According to r2SCAN, an O atom (bonded to 3 In; 2.95 Å from the defect) at an O vacancy holding two H (charge +2; as one H on metal and a hydroxyl; the missing O was bonded to 2 In and 2 Ga; nearest metals Ga at 2.0 Å, In at 2.3 Å, Ga at 2.3 Å, In at 3.0 Å and In at 3.3 Å) in amorphous In-Ga mixed oxide with a molar In-to-Ga ratio of 1:1 (remark: not checked against measurements; a learned potential made the glass; without the cell's charged background, about 0.2 eV higher per unit of positive charge; with the core hole its sign may differ) has an initial-state O 1s binding-energy shift (relative to its element's mean in the defect-free film) of -0.36 eV and an initial-state O 1s binding-energy shift (relative to the same atom without the defect) of -0.01 eV.
At the r2SCAN level, Ge on Si's site next to interstitial N in diamond cubic Si [Fd-3m] (net spin 0 μB at charge +1 and 1 μB at charge 0) shows a mass-weighted displacement ΔQ between the charge states (+1/0) of 2.20 amu^½ Å and a largest displacement of an atom between the charge states (+1/0) of 0.39 Å.
According to optB88-vdW//rev-vdW-DF2, *CH3OH → *CH2OH + *H on PF3*-precovered Ru(0001), 2.9 PF3* nm⁻² (1.02 nm² surface supercell) (remark: the same calculation in rev-vdW-DF2 missed its lab check on clean surfaces' barriers; any barrier to entering the layer is left out) has an energy of the transition state relative to the gas-phase reactant of -0.17 eV.
According to PBEsol (partly with r2SCAN force constants) + T-matrix, a substitutional Ni impurity (Ni(C)) in diamond (C) (q = -1, 3 unpaired spins) (remark: not checked against measurements; leaves out scattering by the defect's spin or reorientation; from a small supercell, whose images affect the defect strongly) has a lowest resonant phonon-scattering frequency (sharp or broad, from the scattering phase shifts) of 7.8 THz.
According to HSE06, substitutional Ge on the Ga site adjacent to substitutional Mg on the Ga site (Ge(Ga)–Mg(Ga)) in beta-Ga2O3 (charge +1, spin 1/2, on the Ga site with 4 O at a mean 1.84 Å and the Ga site with 6 O at a mean 2.00 Å, about C1 symmetry, nucleus: O with 2 Ga at 1.90 Å and 1 Mg at 2.10 Å, with the most spin) has a principal ¹⁷O hyperfine value (smallest in size) of 16.2 MHz, a principal ¹⁷O hyperfine value (middle in size) of 17.2 MHz, a principal ¹⁷O hyperfine value (largest in size) of -259 MHz and a core-polarization part of the isotropic ¹⁷O hyperfine coupling of 78.7 MHz.
At the one-shot HSE06 on r2SCAN+rVV10 orbitals and geometries level, an unsupported (100) nanosheet comprising 6 cationic layers of orthorhombic Pca21-Hf0.5Zr0.5O2 (polar axis c, Hf and Zr in alternate planes, 1×2 cell, bare, doped with 1 Ta for Hf and 1 N for O per 51 Å² cell, dopants in the middle layers) (remark: not checked against measurements; the doped film is only metastable; the k-mesh can miss a band edge) shows an ionisation energy (face with the higher vacuum level before doping) of 8.26 eV, an ionisation energy (face with the lower vacuum level before doping) of 8.16 eV, an electron affinity (face with the higher vacuum level before doping) of 3.15 eV, an electron affinity (face with the lower vacuum level before doping) of 3.06 eV and a theoretical band gap (counting any surface states) of 5.1 eV.
At the rev-vdW-DF2 level, an ordered monolayer of the thiol C6H6S (R-SH → RS* + H*, R = phenyl, H* on a surface anion) on bare GaN(10-10) (3.04 molecules per nm², 1 per cell) (remark: this kind of calculation missed its lab check; such tilts were far too large) shows a tilt of the tails from the surface normal of 58 degrees.
At the r2SCAN+rVV10 level, Al,Sc-codoped t-HfO2 (P42/nmc) with 3.12% Al and 3.12% Sc on the cation sublattice and 1.56% of O sites vacant for charge compensation (no applied stress, one SQS realization with cell contents Hf30AlScO63) (remark: not checked against measurements; the tetragonal cell is distorted, and is tetragonal only on average) shows a Hill bulk modulus of 185 GPa and a Hill shear modulus of 77 GPa.
According to optB88-vdW//rev-vdW-DF2, the reaction CHCCHCCHO* → CHCCHCCO* + H* on Rh(100) (remark: the same calculation in rev-vdW-DF2 missed its lab check) has an activation barrier from the adsorbed reactant of 0.89 eV.
At the r2SCAN+rVV10 level, the band of the O-H stretch of weakly hydrogen-bonded OH bonded to Si (the higher in wavenumber of 2 such; 2 modes per cell) at the reacting site before the step O-H* + SiMe3(OEt) → O-SiMe2(OEt)* + CH4 on (101) surface of α-cristobalite SiO2 with 4.9 Q³ silanols/nm² (1.6 nm² supercell) (remark: not checked against measurements) shows an infrared intensity (per cell, field normal to the surface) of 7.8 km/mol.
According to LDA, wz-AlN:Ca,Sn with 12.5% Ca and 12.5% Sn as percentages of all cation sites (no applied stress, one quasirandom Al36Ca6Sn6N48 supercell, single-domain homogeneous reversal by way of the h-BN-type structure) (remark: not checked against measurements) has a switching barrier of 201.8 meV per formula unit, an energy of the reversed state relative to the start, with the dopants left in place of -10.1 meV per formula unit and a spontaneous polarization (half the charge switched along c) of 123.8 μC/cm².
At the level of a mean-field microkinetic model on optB88-vdW//rev-vdW-DF2 (worse than guessing on published processes), Mo5Si3 grown by thermal ALD on Si-terminated Mo5Si3(110) from Mo((CH3)3CN)2(N(CH3)2)2 and Si2H6 in sequence (doses: 10 Pa for 2 s then 100 Pa for 10 s, with 5 s purges) (remark: this model missed its lab check; growth from the precursor alone may be false; the model has no sink for the precursor's carbon, so any that stays limits growth; saturation is unsure, as dense layers rebuild the surface; no growth of Mo5Si3, with solid Si3N4 favoured; that may be false, as this functional puts deposition too far uphill) shows a net Mo growth per cycle (400 °C) of 0.00 atoms/nm² and a net Si growth per cycle (400 °C) of 0.00 atoms/nm².
At the RPBE on r2SCAN+rVV10 geometries level, Re single atom on pristine 1T-phase ZrS2 monolayer, free-standing (remark: not checked against measurements) shows a barrier to pass through the sheet from its deepest site of 1.61 eV.
According to rev-vdW-DF2//r2SCAN+rVV10, SiH2(NEt2)2 adsorbed on chlorinated rutile TiO2(110), with 2.6 terminal Cl and 2.6 bridging Cl per nm² (not dissociated, surface concentration 0.44E14 cm-2) (remark: not checked against measurements; the gap nearly closes, so it's sensitive to the cell and method; depends on the slab's thickness; at best metastable, as a reacted form is lower in r2SCAN+rVV10) has an adsorption energy (negative if bound) of -1.07 eV.
At the HSE06 level, a vacant O site near the interface between SiO2 and relaxed Si0.25Ge0.75(001) (molecular O2 reference state, Fermi level at E_v of Si0.25Ge0.75, site bonded to 2 Si lying 4.0 Å into amorphous SiO2 from interface 1) (remark: one site in one model; not checked against measurements) shows a formation energy (charge +1) of 8.22 eV and a formation energy (charge 0) of 5.42 eV.
According to TASK, a Si vacancy near the interface of SiO2 on Si(111) (4.9 Å into the Si from interface 1, at a site bonded to 4 Si) (remark: one site in one model; one charge is only metastable; a nearby site is lower; a lower state of another sort isn't counted; the same calculation in HSE06 missed its lab check) has a transition level above valence band of Si (+2/+1) of -0.45 eV and a transition level above valence band of Si (+1/0) of -0.24 eV.
At the PBEsol on r2SCAN+rVV10 geometries level, perovskite SrHfO3 with 1 C for Hf in 8 formula units (stress-free, space group P1, pseudocubic axes a ≤ b ≤ c) (remark: not checked against measurements) shows a mean Born effective charge of C along a of 1.93 e, a mean Born effective charge of C along b of 2.60 e, a mean Born effective charge of C along c of 3.07 e, a mean Born effective charge of O along a of -2.47 e, a mean Born effective charge of O along b of -2.50 e and a mean Born effective charge of O along c of -2.53 e.
At the PBEsol on r2SCAN geometries level, substitutional Au on the Ni site (Au(Ni)) in NiSi2 [No. 225] (remark: not checked against measurements) shows a solution energy (against bulk Au and bulk Ni) of 2.58 eV.
At the r2SCAN level, Au at an interstitial site (Au(i)) in W2C [No. 162] (remark: not checked against measurements) shows a solution energy (against bulk Au) of 6.03 eV.
At the HSE06 level, substitutional Ag on the Si site (Ag(Si)) in zinc-blende Si0.5Ge0.5 (an ordered alloy, charge 0, spin 1/2, about Cs symmetry, nucleus: Ge with 3 Si at 2.35 to 2.40 Å and 1 Ag at 2.51 Å, 4.02 Å from the atom with the most spin) (remark: not the lowest state that a search found; not HSE06's ground state; may be spin-contaminated; sensitive to the k-mesh; rough, as it's sensitive to the k-mesh; the isotropic part lacks core polarization) shows a principal ⁷³Ge hyperfine value (smallest in size) of 36.5 MHz, a principal ⁷³Ge hyperfine value (middle in size) of 36.6 MHz and a principal ⁷³Ge hyperfine value (largest in size) of 78.3 MHz.
According to rev-vdW-DF2, solid Cr(C7H5N)2 (C7H5N has SMILES N#Cc1ccccc1) (4 formula units per primitive cell of the P21/c molecular crystal) (remark: this method missed its lab check on differences between like compounds; probably too high, as the crystal has no thermal expansion or disorder) has a sublimation entropy at 298 K and 1 bar of 219 J/(mol K).
According to PBEsol on r2SCAN geometries, P substituting for Ni in amorphous Ni50Ta50 (site-averaged) (remark: the same calculation in r2SCAN missed its lab check; a learned potential made the glass; only 2 sites gave a value; sites were chosen for an easy hop of the host's atom) has an activation energy of the vacancy hop relative to Ni's own (barrier difference less binding) of -0.65 eV.
At the RPBE ΔSCF on r2SCAN+rVV10 geometries level, an O atom (bonded to H and C, and to 2 Mo of the surface) of intact adsorbed tBuOH on bare Mo(110) surface (0.89 nm⁻² coverage) (remark: its lab check passed, but had no case like this) shows a core-level O 1s binding energy (from the Fermi level, calibrated to one measured line) of 533.37 eV.
According to rev-vdW-DF2, PF3 adsorbed on Ru/Si-terminated CsCl-type RuSi(110) precovered with 12.3 Si per nm² (0.97 nm² cell) (remark: this method missed its lab check on clean surfaces) has an adsorption energy (negative if bound) of -0.42 eV and a change in adsorption energy from the clean surface (positive if weaker) of 1.14 eV.
According to PBEsol on HSE06 geometries, an In-on-P antisite defect (In(P)) in zinc-blende InP [No. 216] (charge +3, spin 1/2, about Cs symmetry, nucleus: In with 4 P at 2.54 to 2.58 Å, 6.51 Å from the atom with the most spin, mean of 2 alike) (remark: this charge is never the stable one; the isotropic part lacks core polarization) has an isotropic ¹¹⁵In hyperfine coupling a of 24.1 MHz and an axial ¹¹⁵In hyperfine coupling b (A∥ = a + 2b) of 2.57 MHz.
At the HSE06 on r2SCAN+rVV10 geometries level, tetragonal (P42/nmc) Hf0.25Zr0.75O2 with Ba on 3.12% of the cation sites and compensating vacancies on 1.56% of the O sites (stress-free, one quasi-random Zr24Hf7BaO63 cell) (remark: not checked against measurements) shows a theoretical band gap (counting any defect levels) of 5.6 eV.
According to HSE06-D3(BJ)//r2SCAN+rVV10, the etch step *In + *OH + HCl(g) + H2O(g) → *In-Cl + H2O(g) + H2O(g) (HCl turning OH into H2O, with H2O as the proton's relay) on hydroxylated bixbyite In2O3(111) with 3.4 OH per nm² in bridging sites (1.78 nm² supercell) (remark: not checked against measurements; a higher saddle may lie on the way; includes a rearrangement after desorption; no saddle was found; the barrier from the intact adsorbed state is unknown) has an overall barrier (largest rise from any state to a later one, desorption included) of 1.49 eV.
At the rev-vdW-DF2 on r2SCAN+rVV10 geometries level, the reaction Si-H + H2S → Si-SH + H2 of one molecule with one Si-H bond in hydrogenated amorphous silicon, with 10% H (modelled as H12Si108) (at one 1.5 Å bond picked for a low product, with the attacked Si bonded to 1 H and 3 Si, and the leaving H to 1 Si) (remark: not checked against measurements; a learned potential made the glass; other bonds change too; some cells of the glass have a lower form) shows an energy of the molecule beside the bond before it reacts (relative to the free gas and the empty glass) of -0.40 eV.
At the r2SCAN with HSE06 band edges level, Au on Al's site in InAl3As4 [P-43m] (an ordered alloy) (remark: spin-orbit coupling matters here, and is left out; less sure for a partly filled d or f shell) shows a transition level above valence band (-1/-2) of 1.24 eV and a transition level below conduction band (-1/-2) of 0.91 eV.
According to rev-vdW-DF2//r2SCAN+rVV10, the reaction H* + H* → H2(g) (recombinative desorption) at two bonded surface atoms (Ga-H and P-H) on otherwise clean GaP(110) (1.25 nm² surface cell) (remark: r2SCAN+rVV10 missed its lab check on barriers; a higher saddle may lie on the way; a state may be no true minimum) has a reverse barrier (from the adsorbed products) of 1.32 eV.
According to r2SCAN, Zr substituting for Ru in amorphous Ru72B28 (site-averaged) (remark: a learned potential made the glass) has a Bader charge of Zr of 1.65 e, a Bader volume of Zr of 11.5 Å³, a magnetic moment of Zr of 0 μB and a distance from Zr to its nearest atom of 2.45 Å.
According to r2SCAN with semicore states, an O atom (bonded to 1 In, 1 Ga and 1 Zn at 1.85 to 2.14 Å) in amorphous multicomponent oxide with In, Ga and Zn cations in a mole ratio of 2:1:3 (melt-quench model no. 7, without defects) (remark: such values missed their lab check; a learned potential made the glass) has a quadrupole coupling C_Q of ¹⁷O of 4.24 MHz.